formula, case, method, remark, result
parallel MgCl₂/PtS₂ bilayer (MgCl₂ on top) halfway between AbC AbC and AbC BcA stacking, "stacking written from the bottom layer up, anion sites capitalized, lattice mismatch fully accommodated by strain", HSE06-D3(BJ) on r2SCAN+rVV10 geometries, not checked against measurements, electrostatic potential of the top vacuum region relative to the bottom one 110.6 mV
a bilayer of GaSe-type Ga2SeTe (Te-Ga-Ga-Se from the bottom) on SnSe2 midway between AbC AccA and AbC BaaB stacking, "sites lettered from the bottom, anions in capitals, strained to a common lattice", optB86b-vdW, "not checked against measurements; rough, as the gap is nearly or fully closed", electrostatic potential of the top vacuum region relative to the bottom one 104.5 mV
bilayer of GaSe-type Ga2SeTe (Te-Ga-Ga-Se from the bottom) on ZrSe2 in AbC BccB stacking, "stacking written from the bottom layer up, anion sites capitalized, lattice mismatch fully accommodated by strain", rev-vdW-DF2, "not checked against measurements; rough, as the gap is nearly or fully closed", electrostatic potential of the top vacuum region relative to the bottom one -8.8 mV; interlayer shear mode frequency in the rigid-layer approximation 11.4 cm-1; layer-breathing mode (LBM) frequency for rigid layers 27.7 cm-1
bilayer of H-MoSTe (Te-Mo-S from the bottom) on H-MoSTe (S-Mo-Te from the bottom) in AbA BcB stacking, "anion positions in capital letters, lowest atomic plane first", optB86b-vdW, not checked against measurements, electrostatic potential of the top vacuum region relative to the bottom one -20.4 mV; interlayer shear mode frequency in the rigid-layer approximation 16.0 cm-1; layer-breathing mode (LBM) frequency for rigid layers 27.5 cm-1; EVB(K) − E_(VB−1)(K) 36 meV; ⟨φ⟩_top − ⟨φ⟩_bottom (layer averages of the electrostatic potential at the atoms) -15.7 mV
"BP–WSSe bilayer in AbA Ba stacking, with BP on the S face of WSSe (Se-W-S from the bottom)", "stacking written from the bottom layer up, anion sites capitalized, lattice mismatch fully accommodated by strain", optB86b-vdW, not checked against measurements, electrostatic potential of the top vacuum region relative to the bottom one -653.7 mV; interlayer shear mode frequency in the rigid-layer approximation 12.0 cm-1; layer-breathing mode (LBM) frequency for rigid layers 52.5 cm-1
bilayer of MoSiGeN4 (N-Si-N-Mo-N-Ge-N from the bottom) in AbBcBbA BaAcAaB stacking, "anion positions in capital letters, lowest atomic plane first", r2SCAN+rVV10, not checked against measurements, electrostatic potential of the top vacuum region relative to the bottom one -1122.2 mV; electron transfer between the layers (positive when the upper layer gains electrons) 1.60 ×10¹² cm⁻²